compound	system	theory	remark	quadrupole coupling constant C_Q of ¹¹⁵In [MHz]
non-crystalline InGaZnO$_{4}$	In atom (bonded to 5 O; 3.93 Å from the defect) at an O vacancy (charge 0; the missing O was bonded to 1 In, 1 Ga and 2 Zn; nearest metals In at 1.7 Å, Ga at 1.7 Å, Zn at 2.4 Å, Zn at 2.8 Å and In at 3.6 Å)	HSE06 on r2SCAN geometries	such values missed their lab check, which had only other elements; a learned potential made the glass; the sign means little, as η is near 1	171